[DFT (r2SCAN)] In3PAs2 [P21], Mg substituting for In (site 2 of 3), 1 in 12: substitution energy = 0.10 eV
[hybrid DFT (HSE06)] Mg₅Ni [P6̄2m, no. 189], Co_Ni, site fraction 1/6: substitution energy = 0.30 eV
[hybrid DFT (HSE06)] WMoS₂Te₂ [R3m, no. 160], Bi_S (next to 3 Mo), site fraction 1/8 (remark: doubtful: it includes the strain energy of another functional's geometry): substitution energy = 2.14 eV
[DFT-LDA] Ba₂CdSe₂F₂ [P4̄m2, no. 115], S_F (site 1 of 2), site fraction 1/8 (remark: doubtful: it includes the strain energy of another functional's geometry): substitution energy = 6.26 eV
[MACE-MPA-0 (machine-learned potential)] Ba₂YTaO₆ (barium yttrium tantalate) [I4/m, no. 87], Ca_Y, site fraction 1/4: substitution energy = 2.69 eV
[DFT (PBEsol)] Sr2In3 [C2/m], Hg substituting for In (site 1 of 3), 1 in 18: substitution energy = 0.06 eV
[SevenNet-0 (machine-learned potential)] CaPdPtGe2 [I-4m2], Co substituting for Pd, 1 in 5: substitution energy = 0.54 eV
[DFT (PBEsol)] hexagonal MnCoGe [P63/mmc], Ga substituting for Co, 1 in 12: substitution energy = 1.41 eV
[WC] La₃GaO [Pm3̄m, no. 221], B_O, site fraction 1/8 (remark: doubtful: it includes the strain energy of another functional's geometry): substitution energy = 7.51 eV
[DFT (PBEsol)] Au3Ag12Cu [P4/mmm], Pd substituting for Ag (site 1 of 5), 1 in 24: substitution energy = -0.24 eV
[hybrid DFT (HSE06)] La₂Ni₂GeAs [P6̄m2, no. 187], Al_Ge, site fraction 1/4: substitution energy = 1.25 eV
[PET-OMAD-S (machine-learned potential)] MgZnO2 [P3m1], In substituting for Zn, 1 in 9: substitution energy = 1.09 eV
[r2SCAN+D3(BJ)] TaWV₂S₈ [P6̄m2, no. 187], Cl_S (site 4 of 4), site fraction 1/24 (remark: doubtful: it includes the strain energy of another functional's geometry): substitution energy = 1.16 eV
[AM05] NaHF₂ (sodium acid fluoride) [Pnnm, no. 58], Hg_Na, site fraction 1/8 (remark: doubtful: it includes the strain energy of another functional's geometry): substitution energy = 4.25 eV
[hybrid DFT (HSE06)] In₂S₃ (diindium trisulfide) [R3̄c, no. 167], As_S, site fraction 1/18 (remark: doubtful: it includes the strain energy of another functional's geometry): substitution energy = 2.20 eV
[r2SCAN+rVV10+SOC] VWCr2 [P4/mmm], Bi substituting for W, 1 in 8: substitution energy = 2.89 eV
[DFT (r2SCAN)] epsilon-InSe [P-6m2], Re substituting for In (site 2 of 2), 1 in 16 (remark: doubtful: it includes the strain energy of another functional's geometry): substitution energy = 4.04 eV
[hybrid DFT (HSE06)] Ti₂V₂GeSi [P4mm, no. 99], Zr_V, site fraction 1/8 (remark: doubtful: it includes the strain energy of another functional's geometry): substitution energy = 1.21 eV
[GAM] 2H-tungsten(IV) selenide, Hf_W, site fraction 1/8 (remark: doubtful: it includes the strain energy of another functional's geometry): substitution energy = -0.48 eV
[DFT (r2SCAN)] Bi2Si2O7 [C2/m], Ge substituting for Si, 1 in 6: substitution energy = 3.68 eV
[DFT (PBEsol)] Ga₅Al₃P₆As₂ [Cm, no. 8], Si_P (site 4 of 6), site fraction 1/12: substitution energy = 1.72 eV
[DFT (r2SCAN)] infinite-layer SrCuO₂ [P4/mmm, no. 123], vanadium incorporated on the Sr sublattice, site fraction 1/8 (remark: doubtful: it includes the strain energy of another functional's geometry): substitution energy = 2.02 eV
[hybrid DFT (HSE06)] Fe7CoB4 [Amm2], Cr substituting for Fe (site 2 of 5), 1 in 21: substitution energy = 0.84 eV
[hybrid DFT (HSE06)] alpha-FeMoO4 [C2/m], Al substituting for Fe (site 1 of 2), 1 in 4 (remark: doubtful: the cell isn't fully relaxed): substitution energy = -2.28 eV
[DFT (PBEsol)] phenacite-type trigermanium tetranitride, Zn_Ge, site fraction 1/18: substitution energy = 3.43 eV
[DFT (PBEsol)] n = 2 Ruddlesden–Popper Sr₃Ti₂O₇, Na_Sr (12-fold site), site fraction 1/6: substitution energy = 4.73 eV
[MACE-MPA-0 (machine-learned potential)] Ca₂CoC [I4̄2d, no. 122], Ti_Ca, site fraction 1/12: substitution energy = 0.53 eV
[hybrid DFT (HSE06)] TiPd2 [I4/mmm], V substituting for Pd, 1 in 18: substitution energy = 0.57 eV
[BEEF-vdW] Ni₂GaGeO₆ [R3, no. 146], Fe_Ga, site fraction 1/4 (remark: doubtful: it includes the strain energy of another functional's geometry): substitution energy = 2.05 eV
[r2SCAN+rVV10] La₃Al₂O₇ [I4/mmm, no. 139], Sn_Al, site fraction 1/8: substitution energy = 6.95 eV
[PET-OMat-S (machine-learned potential)] MnPtSe₄ [C2/m, no. 12], vanadium incorporated on the Mn sublattice, site fraction 1/6 (remark: not the ground state; doubtful: it includes the strain energy of another functional's geometry): substitution energy = -0.24 eV
[WC] TlHSnF₆ [P1, no. 1], Nb_Sn, site fraction 1/4 (remark: doubtful: it includes the strain energy of another functional's geometry): substitution energy = -3.10 eV